Computed values

With RPBE//rev-vdW-DF2, we obtain for atomic F on Al$_{3}$Ti(110), Al termination, precovered by 15.0 F per nm² (slab cell with a surface area of 1.4 nm²) (remark: the same calculation in rev-vdW-DF2 missed its lab check on clean surfaces; the surface itself rearranges; the layer rearranges into a higher form than its reference, and a lower one may exist; an adsorbed state may be short-lived; the layer has a lower arrangement that the search missed; may include a further rebuilding of the surface) an adsorption energy E$_{ads}$ (negative = bound) of -4.52 eV and a coverage-induced change in adsorption energy from the clean surface (positive if weaker) of 0.41 eV.
With RPBE//rev-vdW-DF2, we obtain for CH2CO adsorbed on Ni/Si-terminated NiSi(010) (axes b < a < c) (remark: the same calculation in rev-vdW-DF2 missed its lab check) an adsorption energy E$_{ads}$ (negative = bound) of -1.64 eV and a formation energy taking CH$_{4}$(g), H$_{2}$O(g) and H$_{2}$(g) as reference states of 2.31 eV.
With r²SCAN+rVV10, we obtain for CO adsorbed on fluorinated MgO(111), with 13.1 bridging F per nm² (coverage 1.09 per nm², intact) (remark: not checked against measurements) an adsorption energy (negative if bound) of -0.10 eV.
With rev-vdW-DF2, we obtain for adsorbed cyclic CH$_{2}$CH$_{2}$CH$_{2}$CH$_{2}$CH$_{2}$ on the CoSi$_{2}$(110) surface exposing both Co and Si (remark: this method missed its lab check) an adsorption energy E$_{ads}$ (negative = bound) of -0.52 eV and a formation energy (reference species: CH$_{4}$(g), H$_{2}$(g)) of 2.94 eV.
With rev-vdW-DF2, we obtain for SiCl4 adsorbed on Si-terminated C54-TiSi2(111) precovered with 1.7 C6H6 per nm² (1.82 nm² cell) (remark: this method missed its lab check on clean surfaces) an adsorption energy E$_{ads}$ (negative = bound) of -0.51 eV.
With RPBE//rev-vdW-DF2, we obtain for N$_{2}$ adsorbed on Ir(111) with an O precoverage of 9.7 nm⁻² (slab cell with a surface area of 1.03 nm²) (remark: the same calculation in rev-vdW-DF2 missed its lab check on clean surfaces; the search may have missed a lower arrangement of the layer) an adsorption energy E$_{ads}$ (negative = bound) of 0.07 eV.
With rev-vdW-DF2//r²SCAN+rVV10, we obtain for InMe3 adsorbed on AlN(10-10), with one OH on each top Al and one H on each top N (undissociated, 1.08 molecules/nm²) (remark: not checked against measurements; the surface is metastable, as it has a lower form) an adsorption energy (negative if bound) of -0.78 eV.
With ωB97M-V//r²SCAN+rVV10, we obtain for O$_{3}$ on fluorine-treated anatase TiO$_{2}$(001), terminal F density 4.7 nm⁻² (undissociated, 0.78 molecules/nm²) (remark: not checked against measurements; the real surface's reconstruction is left out) an adsorption energy (negative if bound) of -0.38 eV.
With rev-vdW-DF2//r²SCAN+rVV10, we obtain for WCl$_{5}$ adsorbed on Si(110)-(1×1)-H with monolayer H termination of the top Si atoms (undissociated, 0.80 molecules/nm²) (remark: not checked against measurements) an adsorption energy (negative if bound) of -0.42 eV.
With rev-vdW-DF2, we obtain for CO adsorbed on Al/Co-terminated CoAl(110) precovered with 6.6 Al(CH3) per nm² (0.91 nm² cell) (remark: this method missed its lab check on clean surfaces) an adsorption energy E$_{ads}$ (negative = bound) of -1.74 eV and a coverage-induced change in adsorption energy from the clean surface (positive if weaker) of 0.56 eV.
With r²SCAN+rVV10, we obtain for SiH3(NMe2) adsorbed on GaAs(100)-(2×2), ending in As dimers with one H each (undissociated, 0.78 molecules/nm²) (remark: not checked against measurements) an adsorption energy (negative if bound) of -0.46 eV.
With RPBE//rev-vdW-DF2, we obtain for Cl adsorbed on the Al/Rh-terminated (110) surface of RhAl with 8.9 preadsorbed O atoms per nm² (slab cell with a surface area of 1.01 nm²) (remark: the same calculation in rev-vdW-DF2 missed its lab check on clean surfaces; the surface itself rearranges; may include a further rebuilding of the surface) an adsorption energy E$_{ads}$ (negative = bound) of -3.18 eV and a coverage-induced change in adsorption energy from the clean surface (positive if weaker) of -0.18 eV.
With optB88-vdW//rev-vdW-DF2, we obtain for Mo(CH2CHCH2)Cp(CO)2 adsorbed on Mo(321) precovered with 1.8 CH2CHCH2 per nm² (slab cell with a surface area of 1.67 nm²) (remark: the same calculation in rev-vdW-DF2 missed its lab check on clean surfaces; the layer rearranges into a higher form than its reference, and a lower one may exist; an adsorbate's ring lies on the surface, and has nearly left its metal; the search may have missed a lower arrangement of the layer) an adsorption energy E$_{ads}$ (negative = bound) of -4.67 eV.
Calculations on Si$_{2}$Cl$_{6}$ on CoSi(100) (Co/Si termination) precovered by 1,4-diisopropyl-1,4-diazabutadiene at 0.6 per nm² (1.56 nm² cell, iPr-dad: 1,4-diisopropyl-1,4-diazabutadiene) with r²SCAN+rVV10//rev-vdW-DF2 (remark: the same calculation in rev-vdW-DF2 missed its lab check on clean surfaces; an adsorbed state may be short-lived; the slab's lower magnetic state isn't used) yield an adsorption energy E$_{ads}$ (negative = bound) of -1.61 eV.
Calculations on CH$_{3}$CH(CH$_{3}$)NCHCH$_{3}$(ads) on NiAl(100) with Al termination with optB88-vdW//rev-vdW-DF2 (remark: the same calculation in rev-vdW-DF2 missed its lab check) yield an adsorption energy E$_{ads}$ (negative = bound) of -2.54 eV and a formation energy taking CH$_{4}$(g), NH$_{3}$(g) and H$_{2}$(g) as reference states of 1.93 eV.
Calculations on CF$_{2}$/m-WO$_{3}$(001) (clean surface) (undissociated, 0.92 molecules/nm²) with r²SCAN+rVV10 (remark: not checked against measurements; a self-trapped state could be lower; the gap nearly closes, so it's sensitive to the cell and method) yield an adsorption energy (negative if bound) of -2.46 eV.